Computed values

According to r²SCAN, KHS (I4/m) (remark: without LO-TO splitting) has a highest Γ-point phonon frequency of 2472 cm⁻¹.